compound	space group	functional	p-type dopability limit above the valence band edge [eV]	EC − EF at the n-type doping limit [eV]
LuAuO2	R-3m	the study of doping limits (r²SCAN, against HSE06's band edges)	-0.88	1.92